Computed values

Task: estimate the PET-MAD-S 1.6 (machine-learned potential) result for Ag5Zn3 (space group P4/mmm, tetragonal).
Answer: lowest zone-centre optic mode frequency (negative when imaginary) 42.80 1/cm

Q: What does PBEsol give for Hf2Ti2NbN5 (space group R-3m, rhombohedral)?
A: The lowest zone-centre optic mode frequency (negative when imaginary) is 88.32 1/cm.